{"formula": "Mg3Zn2O5", "sg": "R-3m", "xc": "MS0", "ΔEf [eV atom⁻¹]": -2.30}
{"formula": "Cs2MoF5", "sg": "P4/mmm", "case": "-0.75% biaxial strain in the (001) plane", "xc": "r2SCANh", "remark": "not the ground state", "computed bandgap [eV]": 3.03}